DFT results

1. zinc blende aluminium antimonide: PBEsol highest zone-centre vibration of the computed cell 336.1 cm⁻¹
2. SrCaHgGe (strontium calcium mercury germanide) (I-4m2): WC highest zone-centre vibration of the computed cell 174.1 cm⁻¹
3. BaAs<sub>3</sub> (barium arsenide) (P2<sub>1</sub>/c): PBEsol highest zone-centre vibration of the computed cell 253.5 cm⁻¹
4. Sr3V2O8 (R-3m): HSE06 highest zone-centre vibration of the computed cell 926.1 cm⁻¹
5. Rb5NaS2Te (P4/mmm): r2SCAN highest zone-centre vibration of the computed cell 324.2 cm⁻¹
6. intermetallic Sc<sub>2</sub>AgGa<sub>3</sub> (Pmm2): MACE-MPA-0 (machine-learned potential) highest zone-centre vibration of the computed cell 239.3 cm⁻¹
7. ordered Ba<sub>0.5</sub>Sr<sub>0.5</sub>TiO<sub>3</sub> (Fm-3m): PBEsol highest zone-centre vibration of the computed cell 788.1 cm⁻¹
8. intermetallic NiAl<sub>2</sub> (Fm-3m): EAM (force field) highest zone-centre vibration of the computed cell 297.3 cm⁻¹
9. Sr<sub>2</sub>TlInBr<sub>2</sub>Cl<sub>4</sub> (P1): r2SCAN highest zone-centre vibration of the computed cell 222.9 cm⁻¹, energy of mixing from Sr2TlInBr6 and Sr2TlInCl6 in the R3 structure -0.145 meV/atom
10. ordered Mo<sub>0.5</sub>W<sub>0.5</sub>Ge<sub>2</sub> (Cmmm): PET-OMAD-S (machine-learned potential) highest zone-centre vibration of the computed cell 255.6 cm⁻¹, energy of mixing from WGe2 and MoGe2 in the I4/mmm structure -1.511 meV/atom
11. Sn3Ge2Si3 (Cm): r2SCAN highest zone-centre vibration of the computed cell 379.5 cm⁻¹, energy of mixing from Ge5Si3 and Sn5Si3 in the Cm structure 30.07 meV/atom
12. Ba<sub>2</sub>SeSI<sub>2</sub> (C2): PBEsol highest zone-centre vibration of the computed cell 384.0 cm⁻¹, energy of mixing from BaSI and BaSeI in the C2/m structure 9.258 meV/atom
13. Li6YLuAs4 (C2/m): HSE06 highest zone-centre vibration of the computed cell 468.2 cm⁻¹, energy of mixing from Li3YAs2 and Li3LuAs2 in the P-3m1 structure 0.686 meV/atom
14. In2PbGeTe2 (Cm): rVV10 highest zone-centre vibration of the computed cell 204.3 cm⁻¹, energy of mixing from InGeTe and InPbTe in the R-3m structure 0.696 meV/atom
15. InAl<sub>2</sub>As<sub>2</sub>Sb (Imm2): PET-MAD-S 1.6 (machine-learned potential) highest zone-centre vibration of the computed cell 356.1 cm⁻¹
16. Cd<sub>4</sub>Hg<sub>2</sub>Se<sub>2</sub>Te<sub>3</sub>S (C2): HSE06 highest zone-centre vibration of the computed cell 249.9 cm⁻¹, energy of mixing from Cd2HgSeTe2 and Cd2HgSeS2 in the Imm2 structure 17.04 meV/atom
17. Ba<sub>2</sub>AsI (R-3m): PET-MAD-S 1.6 (machine-learned potential) highest zone-centre vibration of the computed cell 137.2 cm⁻¹
18. antimony(III) selenide (C2/m): r²SCAN+D3(BJ) highest zone-centre vibration of the computed cell 211.8 cm⁻¹
19. Pb<sub>3</sub>SnSeS<sub>3</sub> (Cm): r2SCAN highest zone-centre vibration of the computed cell 217.2 cm⁻¹, energy of mixing from Pb3SnS4 and Pb3SnSe4 in the C2/m structure 3.879 meV/atom
20. AlGa<sub>3</sub>TiO<sub>8</sub> (aluminum gallium titanium oxide) (Cm): HSE06 highest zone-centre vibration of the computed cell 828.1 cm⁻¹, energy of mixing from Ga4TiO8 and Al4TiO8 in the C2/m structure 0.565 meV/atom
21. ordered Ge<sub>0.25</sub>Sn<sub>0.75</sub> (Cmme): GFN1-xTB (tight binding) highest zone-centre vibration of the computed cell 229.4 cm⁻¹
22. Y<sub>2</sub>ScAg<sub>3</sub>O<sub>6</sub> (yttrium scandium silver oxide) (C2/m): PBEsol highest zone-centre vibration of the computed cell 618.7 cm⁻¹
23. B<sub>4</sub>Sb<sub>3</sub>As (P-43m): r2SCAN highest zone-centre vibration of the computed cell 665.4 cm⁻¹, energy of mixing from BAs and BSb in the F-43m structure 48.69 meV/atom
24. BaSrAlNbO<sub>6</sub> (F-43m): r2SCAN highest zone-centre vibration of the computed cell 801.6 cm⁻¹
25. WMo2Ru2 (Fmm2): SevenNet-l3i5 (machine-learned potential) highest zone-centre vibration of the computed cell 208.1 cm⁻¹
26. cesium metaniobate (R3m): PBEsol highest zone-centre vibration of the computed cell 826.3 cm⁻¹
27. Rb<sub>2</sub>CrF<sub>5</sub> (rubidium chromium fluoride) (P4/mmm), (001) plane strained biaxially by +3%: PBEsol highest zone-centre vibration of the computed cell 615.2 cm⁻¹, largest spin moment on one atom 2.467 μB, energy relative to the unstrained cell 4.411 meV/atom, mean in-plane stress, positive in tension 1.214 GPa
28. RbFeSe<sub>2</sub> (rubidium iron selenide) (C2/c), +1.6% (010) biaxial strain, out-of-plane dimension fixed: r2SCAN highest zone-centre vibration of the computed cell 292.9 cm⁻¹, largest spin moment on one atom 3.463 μB, energy relative to the unstrained cell 2.438 meV/atom, mean in-plane stress, positive in tension 0.770 GPa; vs expt.: unstrained RbFeSe2 (C2/c): ordered moment 2.66 μB (for Fe, moment perpendicular to chain)
29. manganese monosulfide (Cmc2<sub>1</sub>): PBEsol highest zone-centre vibration of the computed cell 337.8 cm⁻¹, largest spin moment on one atom 3.804 μB; vs expt.: MnS (α, Fm-3m): ordered moment 5 μB (for Mn, low temperature, neutron diffraction)
30. ordered Cd<sub>0.75</sub>Zn<sub>0.25</sub>Se (I-42m): Stillinger-Weber (force field) highest zone-centre vibration of the computed cell 301.1 cm⁻¹
31. Rb<sub>2</sub>InBiBr<sub>6</sub> (rubidium indium bismuth bromide) (R3): CAM-B3LYP highest zone-centre vibration of the computed cell 153.7 cm⁻¹
32. Si<sub>4</sub>Ge<sub>2</sub>SnC (Cm): GFN1-xTB (tight binding) highest zone-centre vibration of the computed cell 768.9 cm⁻¹